* Ni8Al2P (Immm), +2.4% uniaxial strain along [100], other dimensions held: r2SCAN meta-GGA computed energy band gap 0.00 eV
* KH2PO3S (#8): vdW-DF computed energy band gap 4.49 eV
* Ti5Mo3C2N2 (#5), sheared by +4.5% between the [100] and [010] axes: r2SCAN meta-GGA computed energy band gap 0.00 eV
* MgCdGe (#216), [111] axis strained uniaxially by +0.75%: HSE06 hybrid DFT computed energy band gap 0.00 eV